compound & symmetry & case & method & remark & result \\
\hline
VW$_3$Se$_8$ & Pmm2, orthorhombic & -1% biaxial strain in the (010) plane & GFN1-xTB (tight binding) & - & density of states within about 0.4 eV of the Fermi energy 0.423 states/eV per atom; ΔE vs. the undeformed cell 1.807 meV per atom; average in-plane normal stress (+ tensile, − compressive) -1.659 GPa \\
CsUAuTe$_3$ & Cmcm, orthorhombic & - & v2-sregTM & - & density of states within about 0.4 eV of the Fermi energy 0.435 states/eV per atom; spin polarization near E$_F$ 95.20 %; maximum spin magnetic moment on a single atom 2.179 μ_B \\
Ti$_6$PdSn & R$\bar{3}$, rhombohedral & - & r²SCAN+D3(BJ) & - & density of states within about 0.4 eV of the Fermi energy 1.101 states/eV per atom \\
Ba2Mg6PbSi2 & Cm & - & r2SCAN & - & density of states within about 0.4 eV of the Fermi energy 0.352 states/eV per atom \\
Ga$_2$Al$_6$N$_4$Sb$_3$As & Cm, monoclinic & +3% uniaxial strain along [010] & optB88-vdW & - & density of states within about 0.4 eV of the Fermi energy 0.191 states/eV per atom \\
RuCoSi$_4$ & R$\bar{3}$m, rhombohedral & at 10 GPa & r2SCAN & - & density of states within about 0.4 eV of the Fermi energy 0.346 states/eV per atom \\
Fe$_{14}$CoPb & Cmmm, orthorhombic & - & optPBE-vdW & - & density of states within about 0.4 eV of the Fermi energy 0.926 states/eV per atom; spin polarization near E$_F$ -3.27 %; maximum spin magnetic moment on a single atom 2.359 μ_B \\
In$_6$N$_3$PAs$_2$ & P3m1, trigonal & P3m1 order with 8% unlike pairs & r2SCAN & - & density of states within about 0.4 eV of the Fermi energy 0.104 states/eV per atom; E$_{rel}$ (reference: P3m1 ordering, 33% unlike pairs) -12.96 meV per atom \\
Ca$_2$RuCu$_3$O$_6$ & C2/m, monoclinic & on the lattice of Ca2RuAg3O6 & r2SCAN & - & density of states within about 0.4 eV of the Fermi energy 0.637 states/eV per atom \\
In7Pb5 & Pmm2 & +0.75% biaxial strain in the (001) plane & HSE06 & - & density of states within about 0.4 eV of the Fermi energy 0.423 states/eV per atom; average in-plane normal stress (+ tensile, − compressive) 0.345 GPa \\
Cu3GeS4 & Pmn21 & on the lattice of Ag3GeS4 & LDA & - & density of states within about 0.4 eV of the Fermi energy 0.735 states/eV per atom \\
SrCaTi4O8 & Amm2 & - & r2SCAN & - & density of states within about 0.4 eV of the Fermi energy 0.414 states/eV per atom \\
MnNi$_2$Bi$_3$S$_6$ & C2/m, monoclinic & - & HSE06 & - & density of states within about 0.4 eV of the Fermi energy 0.274 states/eV per atom; spin polarization near E$_F$ 54.39 %; maximum spin magnetic moment on a single atom 3.550 μ_B \\
VCrGaC & P3m1, trigonal & P3m1 order with 17% unlike pairs & r2SCAN & - & density of states within about 0.4 eV of the Fermi energy 0.693 states/eV per atom; ΔE relative to the P63mc configuration -0.797 meV per atom \\
MnTiVSe$_4$ & Cm, monoclinic & spins parallel & mBEEF & - & density of states within about 0.4 eV of the Fermi energy 0.499 states/eV per atom; spin polarization near E$_F$ 11.70 %; maximum spin magnetic moment on a single atom 4.029 μ_B \\
ZrSnPt$_3$Se$_{10}$ & P3m1, trigonal & - & r²SCAN+rVV10 & - & density of states within about 0.4 eV of the Fermi energy 0.136 states/eV per atom \\
CuPdAu$_7$ & P312, trigonal & - & LDA & - & density of states within about 0.4 eV of the Fermi energy 0.321 states/eV per atom \\
FeCo4Pt6Ni & Pmm2 & - & HSE06 & doubtful: the cell isn't fully relaxed & density of states within about 0.4 eV of the Fermi energy 0.296 states/eV per atom; spin polarization near E$_F$ -31.59 %; maximum spin magnetic moment on a single atom 3.644 μ_B \\
MnFe$_3$N$_4$ & Pmm2, orthorhombic & - & PBEsol & doubtful: the average over energy may be far from the value at the Fermi level itself, and can even change the other way & density of states within about 0.4 eV of the Fermi energy 0.749 states/eV per atom \\
Y$_4$V$_3$GaO$_{12}$ & P$\bar{1}$, triclinic & - & PBEsol & - & density of states within about 0.4 eV of the Fermi energy 0.390 states/eV per atom; spin polarization near E$_F$ 99.27 %; maximum spin magnetic moment on a single atom 1.775 μ_B \\
YCu$_2$O$_4$ & I4$_1$/a, tetragonal & - & PBEsol & - & density of states within about 0.4 eV of the Fermi energy 0.397 states/eV per atom; spin polarization near E$_F$ 23.92 %; maximum spin magnetic moment on a single atom 0.229 μ_B \\
V$_7$W$_5$ & Cmmm, orthorhombic & on the lattice of Ta7W5 & r2SCAN & - & density of states within about 0.4 eV of the Fermi energy 1.291 states/eV per atom \\
V4Fe7RhSi4 & P-43m & on the lattice of Mn4Fe7RhSi4 & MS-PBEl & - & density of states within about 0.4 eV of the Fermi energy 0.684 states/eV per atom; spin polarization near E$_F$ 74.49 %; maximum spin magnetic moment on a single atom 0.870 μ_B \\
Zr$_{10}$PdPt & C2/m, monoclinic & - & r²SCAN+SOC & - & density of states within about 0.4 eV of the Fermi energy 1.133 states/eV per atom \\
Fe$_3$CoPtNi$_7$ & Pmmm, orthorhombic & - & v2-sregTM & - & density of states within about 0.4 eV of the Fermi energy 0.720 states/eV per atom; spin polarization near E$_F$ -55.90 %; maximum spin magnetic moment on a single atom 2.972 μ_B \\
Ag$_{12}$Bi$_3$Sn & P4/mmm, tetragonal & - & PBEsol & - & density of states within about 0.4 eV of the Fermi energy 0.310 states/eV per atom; Hill-averaged shear modulus G$_H$ 22.29 GPa; Young's modulus (Voigt–Reuss–Hill average) 61.99 GPa; C$_{11}$ 123.8 GPa; C$_{12}$ 67.72 GPa; C$_{13}$ 88.91 GPa \\
Cs3RbIr2Cl2Br10 & Pmm2 & - & r2SCAN & - & density of states within about 0.4 eV of the Fermi energy 0.535 states/eV per atom; maximum spin magnetic moment on a single atom 0.633 μ_B \\
Ga & R-3m & - & BEEF-vdW & - & density of states within about 0.4 eV of the Fermi energy 0.356 states/eV per atom \\
NbMo$_3$SSe$_7$ & P3m1, trigonal & -1.6% biaxial strain in the (0001) plane & rVV10 & - & density of states within about 0.4 eV of the Fermi energy 0.273 states/eV per atom; ΔE vs. the undeformed cell 6.806 meV per atom; average in-plane normal stress (+ tensile, − compressive) -3.284 GPa \\
ZrNbAg$_6$ & Amm2, orthorhombic & - & PBEsol & - & density of states within about 0.4 eV of the Fermi energy 0.610 states/eV per atom \\
In$_4$CuO$_7$ & C2/m, monoclinic & - & TM & - & density of states within about 0.4 eV of the Fermi energy 0.085 states/eV per atom \\
ScCo$_2$C & P6$_2$22, hexagonal & - & SCAN & - & density of states within about 0.4 eV of the Fermi energy 0.804 states/eV per atom \\